Simulation summary

## YFe2BC [Cmcm]
r²SCAN results
maximum ρλ over the transport axes: 77.6 ×10⁻¹⁶ Ω m²

## La₅Mg₄Zn [P4/mmm]
r²SCAN results
maximum ρλ over the transport axes: 24.9 ×10⁻¹⁶ Ω m²
current spin polarisation P: 4 %

## V₄Ge₂C [Pbam]
r²SCAN results
maximum ρλ over the transport axes: 27.5 ×10⁻¹⁶ Ω m²

## Hf₆Ga₂Al [P6̄2m]
r²SCAN results
maximum ρλ over the transport axes: 47.0 ×10⁻¹⁶ Ω m²

## Ba₂Pd₅Ge₃ [Ibam]
r²SCAN results
maximum ρλ over the transport axes: 28.9 ×10⁻¹⁶ Ω m²

## YMn2BC [Cm]
r²SCAN results
maximum ρλ over the transport axes: 79.9 ×10⁻¹⁶ Ω m²
current spin polarisation P: 61 %

## ZrTi₆Ge₄ [R3̄m]
r²SCAN results
maximum ρλ over the transport axes: 70.3 ×10⁻¹⁶ Ω m²
current spin polarisation P: -5 %

## Y3Fe7Si2 [R-3m]
r²SCAN results
maximum ρλ over the transport axes: 39.3 ×10⁻¹⁶ Ω m²